Calculated properties

Si(001) − 1 Si + 1 C + 2 F + 1 H (model 78123e) was studied in r2SCAN meta-GGA, where its energy change from the start equals -0.15 eV.
SiC: 4H-SiC with 2 C added and 1 Si removed, structure cca0ca was studied in PBEsol, where its energy change from the start equals -3.63 eV.
Within PBEsol, MgO: MgO with 2 B and 1 H added, and 3 Mg removed, in charge state −2, structure eed5be is found to have an energy change from the start of -0.02 eV.
Within PBEsol, HfO2: monoclinic HfO2 with 2 F and 1 Ti added, and 1 Hf and 1 O removed, structure abe538 is found to have an energy change from the start of -0.28 eV.
the defect complex in AlN formed by adding 1 C and removing 1 Al and 2 N (q = +1, structure 962850) was studied in r2SCAN meta-GGA, where its energy change from the start equals -3.79 eV.
Ge: germanium with 1 As added and 2 Ge removed, in charge state +1, structure 7505e7 was studied in PBEsol, where its energy change from the start equals -0.39 eV.
SiO2: α-quartz with 2 C, 1 N and 1 H added, and 2 Si removed, structure 31d43c was studied in PBEsol, where its energy change from the start equals -0.23 eV.
MoS2: monolayer MoS2 with 2 Mo and 1 Pd added, structure 547479 was studied in PBEsol, where its energy change from the start equals -3.49 eV.
Within PBEsol, C: diamond with 3 C removed, in charge state −1, structure 1a3510 is found to have an energy change from the start of 1.48 eV.
Within PBEsol, Al2O3: α-Al2O3 with 4 N added and 2 O removed, in charge state −2, structure 72e191 is found to have an energy change from the start of -2.48 eV.
GaN: GaN with 3 F added and 1 Ga removed, in charge state +1, structure e987ab was studied in PBEsol, where its energy change from the start equals -0.24 eV.
BN: monolayer hexagonal BN with 1 O added, and 2 B and 1 N removed, structure 7796fd was studied in PBEsol, where its energy change from the start equals -1.41 eV.
ZrO2: monoclinic ZrO2 with 1 N, 1 Ti and 1 H added, and 1 Zr removed, in charge state −2, structure cc2f33 was studied in r2SCAN meta-GGA, where its energy change from the start equals -2.70 eV.
Within PBEsol, MoSe2: monolayer MoSe2 with 1 F, 2 Mo, 1 O and 2 H added, structure 9ac0fe is found to have an energy change from the start of -0.08 eV.
GaAs: GaAs with 2 N and 1 H added, and 2 As and 1 Ga removed, in charge state −2, structure 510fa2 was studied in PBEsol, where its energy change from the start equals 3.59 eV.
WSe2: monolayer WSe2 with 2 O added and 1 Se removed, structure 73c4ca was studied in PBEsol, where its energy change from the start equals 0.53 eV.
Within PBEsol, TiN: the TiN(001) surface with 1 O and 2 H added, and 1 Ti removed, structure 3717ed is found to have an energy change from the start of -1.68 eV.
Within PBEsol, Ru: the Ru(0001) surface with 4 Cl added, structure 53eeb2 is found to have an energy change from the start of -3.25 eV.